DFT results

Q: What does r2SCAN+U give for Fe(NH3)2PO4 (P21/c)?
A: The dE_g/dP is -2.1 meV/GPa, the theoretical derivative of the band gap with respect to ln V is 0.11 eV, the theoretical direct-gap volume deformation potential a$_V$ is 0.13 eV, the volume dependence of the magnetic moment, ∂ln m/∂ln V is 0.01 and the bulk modulus −V(∂P/∂V) is 54.3 GPa.